DFT results

Calculations on HKO₃Se in P1̄ (temp. 300 K) with r2SCAN meta-GGA yield a four phonon percent of heat carrying phonons scattering of 14 and a tunnelling percent of conductivity of 20.

Calculations on α-CdP₂ with HSE06 + spin-orbit coupling yield a undoped conductivity over relaxation time (a, 900 K) of 1.6e-05 ×10¹⁸ per Ω m s, a undoped conductivity over relaxation time (b, 900 K) of 2.3e-05 ×10¹⁸ per Ω m s and a undoped conductivity over relaxation time (c, 900 K) of 2.9e-05 ×10¹⁸ per Ω m s.